amorphous InGaZnO4 of low density (4.75 g/cm³), H on metal at interstitial H (charge -1)
functional: HSE06 on r²SCAN geometries
remark: such values missed their lab check, which had only other elements; a learned potential made the glass; some sites aren't minima in HSE06; some sites include a lasting rearrangement of the glass; most sites probably have a lower form
size of the quadrupole coupling C_Q of ²H (mean over the 7 sites where it's bonded to 1 In): 0.055 MHz
size of the quadrupole coupling C_Q of ²H (mean over the 3 sites where it's bonded to 1 In and 1 Zn): 0.056 MHz